DFT results

## CuInP2S6-type AgAlP2S6 monolayer, relaxed from polar initial geometry, dipole pointing upward
DFT (PBEsol) results
remark: not checked against measurements; it has no polar well
lattice parameter: 5.975 angstrom
distance between the top and bottom atomic planes: 3.23 angstrom
electrostatic potential jump across the slab, top minus bottom vacuum: 0.000 V

## bilayer of WSiGeN4 (N-Si-N-W-N-Ge-N from the bottom) on MoSi2N4 sliding from AbBcBbA BaAcAaB to AbBcBbA CbBaBbC stacking, bottom-up stacking notation, uppercase anions, strained into a commensurate 1×1 cell
DFT-LDA results
remark: not checked against measurements
lattice parameter: 2.905 angstrom
change in the electrostatic potential rise from the vacuum below to the vacuum above: 0.3 mV
switchable out-of-plane polarization P_2D (half the absolute change in dipole per area): 0.001 pC/m
sliding barrier (out of AbBcBbA BaAcAaB stacking): 44.84 meV per unit cell
sliding barrier per area (out of AbBcBbA BaAcAaB stacking): 6.136 meV/Å²
sliding barrier (out of AbBcBbA CbBaBbC stacking): 0.20 meV per unit cell

## HfSSe/SnS2 heterobilayer (HfSSe on top, ordered Se-Hf-S from the bottom) under interlayer sliding from AbC AbC to AbC BcA stacking, bottom-up stacking notation, uppercase anions, strained into a commensurate 1×1 cell
optB86b-vdW results
remark: not checked against measurements
lattice parameter: 3.669 angstrom
change in the electrostatic potential rise from the vacuum below to the vacuum above: 36.7 mV
switchable out-of-plane polarization P_2D (half the absolute change in dipole per area): 0.162 pC/m

## bilayer of GaSe-type Ga2SSe (S-Ga-Ga-Se from the bottom) on HfS2 sliding from AbC AbbA to AbC BccB stacking, bottom-up stacking notation, uppercase anions, strained into a commensurate 1×1 cell
r2SCAN+rVV10 results
remark: not checked against measurements
lattice parameter: 3.646 angstrom
biaxial strain in the HfS2 layer: 0.52 %
biaxial strain of the GaSe-type Ga2SSe (S-Ga-Ga-Se from the bottom) layer: -0.50 %
magnitude of the electrostatic potential step across a lone GaSe-type Ga2SSe layer on this lattice: 0.215 V
change in the electrostatic potential rise from the vacuum below to the vacuum above: -7.5 mV
switchable out-of-plane polarization P_2D (half the absolute change in dipole per area): 0.033 pC/m

## Se/Se-interfaced GaSe-type In2SSe bilayer, atomic planes S-In-In-Se-Se-In-In-S from the bottom, sliding AbbA BccB to AbbA CaaC, stacking order: bottom → top, anions: uppercase
DFT-LDA results
remark: not checked against measurements
fixed lattice constant (a = a_monolayer): 3.877 angstrom
change in the electrostatic potential rise from the vacuum below to the vacuum above: 43.1 mV
switchable out-of-plane polarization P_2D (half the absolute change in dipole per area): 0.191 pC/m
energy barrier for interlayer sliding: 18.55 meV per unit cell
activation energy per unit area for layer sliding: 1.425 meV/Å²
maximum interlayer shear stress: 325 MPa

## 6-layer stack of BN in Ab Bc Ca Bc Ca Bc stacking, stacking order: bottom → top, anions: uppercase
optB86b-vdW results
remark: not checked against measurements
fixed lattice constant (a = a_monolayer): 2.510 angstrom
potential step ΔV (upper minus lower vacuum): 145.7 mV
2D electric polarization along the upward surface normal: 1.29 pC/m

## 2D α-In2Se3-like AlInS2Se with the bottom-to-top atomic sequence S-Al-Se-In-S, relaxed from a polar seed structure with metal-anion tetrahedra below and octahedra above
DFT (r2SCAN) results
remark: not checked against measurements; another form is lower than the polar one
lattice parameter: 3.797 angstrom
distance between the top and bottom atomic planes: 6.22 angstrom
out-of-plane offset of the central anion from the metals' mean height, positive upward: 0.249 angstrom
2D electric polarization along the upward surface normal: -16.54 pC/m
electrostatic potential jump across the slab, top minus bottom vacuum: -1.868 V

## bilayer of H-MoSeTe (Se-Mo-Te from the bottom) sliding from AbA BaB to AbA CbC stacking, stacking order: bottom → top, anions: uppercase
optB86b-vdW results
remark: not checked against measurements
fixed lattice constant (a = a_monolayer): 3.405 angstrom
change in the electrostatic potential rise from the vacuum below to the vacuum above: -53.0 mV
switchable out-of-plane polarization P_2D (half the absolute change in dipole per area): 0.235 pC/m

## antiparallel bilayer of GaSe-type AlSe on HfSe2 sliding from AbC AccA to AbC BaaB stacking, bottom-up stacking notation, uppercase anions, strained into a commensurate 1×1 cell
DFT-LDA results
remark: not checked against measurements
lattice parameter: 3.685 angstrom
change in the electrostatic potential rise from the vacuum below to the vacuum above: -114.7 mV
switchable out-of-plane polarization P_2D (half the absolute change in dipole per area): 0.508 pC/m
sliding barrier per unit cell out of AbC AccA stacking: 25.19 meV per unit cell
interlayer sliding barrier per unit area leaving AbC AccA stacking: 2.142 meV/Å²
per-cell sliding energy barrier out of AbC BaaB stacking: 4.50 meV per unit cell

## a 3-layer stack of α-In2Se3-type In2S3 (fourfold side up) in AcBbA BaCcB CbAaC stacking, sites lettered from the bottom, anions in capitals
r2SCAN+rVV10 results
fixed lattice constant (a = a_monolayer): 3.868 angstrom

## an antiparallel bilayer of H-WTe2 on SnS2 sliding from AbC AcA to AbC BaB stacking, sites lettered from the bottom, anions in capitals, strained to a common lattice
optB86b-vdW results
remark: not checked against measurements
lattice parameter: 3.591 angstrom

## bilayer of GaSe-type GaInS2 (S-In-Ga-S from the bottom) on PtSe2 sliding from AbC AbbA to AbC BccB stacking, bottom-up stacking notation, uppercase anions, strained into a commensurate 1×1 cell
optB86b-vdW results
remark: not checked against measurements
lattice parameter: 3.717 angstrom
change in the electrostatic potential rise from the vacuum below to the vacuum above: -73.2 mV
switchable out-of-plane polarization P_2D (half the absolute change in dipole per area): 0.324 pC/m